Calculated properties

Task: estimate the transition-state theory on HSE06-D3(BJ)//r2SCAN+rVV10 with a CCSD(T) cluster correction result for the reaction Si-H* + BCl3 → Si-BCl2* + HCl (ligand exchange on a hydrogen-ended surface) on hydrogen-terminated Si(111) surface with one H atom bonded to each topmost Si (A<sub>cell</sub> = 1.15 nm²) (remark: not checked against measurements).
Answer: log10 surface reaction rate constant (s⁻¹, from the adsorbed state, 300 °C) -3.5 and log10 surface reaction rate constant (s⁻¹, from the adsorbed state, 400 °C) -1.1

Q: What does transition-state theory on HSE06-D3(BJ)//r2SCAN+rVV10 with a CCSD(T) cluster correction give for the etch step (*CH2)(*O)2SiF + HF(g) + HF(g) → (*CH2)(*O)SiF2 + *OH + HF(g) (HF breaking the Si-O back bond, with a second HF as the proton's relay; CH2 in place of one of the site's O neighbours) on OH-terminated SiO<sub>2</sub>(101) (α-cristobalite, single silanols, 4.9 OH nm⁻²) (A<sub>cell</sub> = 1.63 nm²) (remark: r2SCAN+rVV10 missed its lab check on barriers; a higher saddle may lie on the way)?
A: The log10 of the elementary-step rate constant in s⁻¹ from the adsorbed state at T = 25 °C is -21.0, the log10 of the elementary-step rate constant in s⁻¹ from the adsorbed state at T = 250 °C is -6.9 and the log10 of the elementary-step rate constant in s⁻¹ from the adsorbed state at T = 600 °C is 0.5.

Task: estimate the transition-state theory on HSE06-D3(BJ)//r2SCAN+rVV10 result for the reaction SiHCl3(g) → SiCl3* + H* (dissociative adsorption; SiCl3 goes to the Ge atom and H to the Si atom) at neighbouring atoms of two dimers in one row (bare Si and bare Ge) on clean Si(001) 2×1 (in-plane supercell area 2.36 nm²) (remark: r2SCAN+rVV10 missed its lab check on barriers; the path was followed in a higher electronic state).
Answer: log10 k<sub>ads</sub>→TS (k in s⁻¹) at 800 °C 9.9 and log10 k<sub>ads</sub>→TS (k in s⁻¹) at 1000 °C 10.2